{"compound": "Pb2HfSnO6", "space_group": "Pmm2", "method": "DFT (PBEsol)", "directionally averaged hole effective mass (harmonic mean) [m0]": 0.626}
{"compound": "LaLuAl2O6", "space_group": "R32", "system": "-1.2% biaxial strain in the (0001) plane", "method": "DFT (PBE)", "remark": "doubtful", "directionally averaged hole effective mass (harmonic mean) [m0]": 1.740}
{"compound": "LiBiHf₂O₆", "space_group": "C2/m, no. 12", "system": "+1.6% biaxial strain parallel to (001)", "method": "DFT (PBE)", "remark": "doubtful", "directionally averaged hole effective mass (harmonic mean) [m0]": 2.165}
{"compound": "InSc₃Al₂N₆", "space_group": "P3m1, no. 156", "method": "BLYP", "directionally averaged hole effective mass (harmonic mean) [m0]": 0.921}
{"compound": "rock-salt AgCl", "space_group": "Fm-3m", "system": "+1.6% biaxial strain in the (111) plane", "method": "r2SCAN meta-GGA", "remark": "doubtful", "directionally averaged hole effective mass (harmonic mean) [m0]": 0.702}
{"compound": "W₃MoTe₈", "space_group": "Imm2, no. 44", "method": "DFT (PBE)", "remark": "doubtful", "directionally averaged hole effective mass (harmonic mean) [m0]": 0.519}
{"compound": "InAl₃N₄", "space_group": "Cm, no. 8", "method": "DFT-LDA", "remark": "doubtful", "directionally averaged hole effective mass (harmonic mean) [m0]": 0.822}
{"compound": "HfZrSnS₆", "space_group": "P3m1, no. 156", "method": "vdW-DF-cx", "directionally averaged hole effective mass (harmonic mean) [m0]": 0.675}
{"compound": "Mg₅ZnO₆", "space_group": "C2/m, no. 12", "method": "DFT (PBE)", "remark": "doubtful", "directionally averaged hole effective mass (harmonic mean) [m0]": 2.721}
{"compound": "GeBiSbS4", "space_group": "R3m", "system": "+2% biaxial strain in the (0001) plane", "method": "revTPSS", "remark": "doubtful: the gap is so narrow that the bands may be inverted", "directionally averaged hole effective mass (harmonic mean) [m0]": 0.700}
{"compound": "Mg₃Zn₃W₂N₈", "space_group": "Pm, no. 6", "system": "+3% biaxial strain parallel to (001)", "method": "DFT (PBEsol)", "directionally averaged hole effective mass (harmonic mean) [m0]": 1.302, "E(ε) − E(0) [meV atom⁻¹]": 15.27, "avg. in-plane stress (+ = tension) [GPa]": 6.549}
{"compound": "Sn₂SiGeO₈", "space_group": "Pmmm, no. 47", "method": "r2SCAN meta-GGA", "directionally averaged hole effective mass (harmonic mean) [m0]": 1.448, "ΔE relative to the Imm2 configuration [meV atom⁻¹]": 20.48}